First-principles data

| Crystal | Space group | Functional | Average volume per atom [A^3/atom] |
|---|---|---|---|
| Fe5Ga | C2/m | MACE-MPA-0 (machine-learned potential) | 12.2 |